SnNb₆Sb (Amm2) was studied in r2SCAN meta-GGA, where its electrons per atom (filled shells, Sb 5s) equals 1.4, its band centre from the Fermi level (filled shells, Sb 5s) equals -10.92 eV, its electrons per atom (filled shells, Sb 5p) equals 3.4 and its band centre from the Fermi level (filled shells, Sb 5p) equals -4.40 eV. Within r²SCAN+rVV10, SnIn₂Br₆ (R3) is found to have an electron mass (in the ab plane) of 1.0 m_e and an electron mass (along c) of 0.50 m_e.